Computed values

Task: estimate the r2SCAN-D4//ωB97X-D3(BJ) result for gaseous SiMe3Br (name: bromotrimethylsilane) (remark: not checked against measurements; the ion is at best metastable).
Answer: AEA (anion consists of loosely bound fragments) -0.48 eV and vertical photodetachment energy of the anion (loosely associated fragments) 3.18 eV

Q: What does PBE0-D3(BJ)//ωB97X-D3(BJ) give for gaseous CHF2OCH3 (name: difluoromethyl methyl ether) (remark: not checked against measurements; the ion is at best metastable)?
A: The AEA (anion consists of loosely bound fragments) is -0.03 eV and the vertical photodetachment energy of the anion (loosely associated fragments) is 4.22 eV.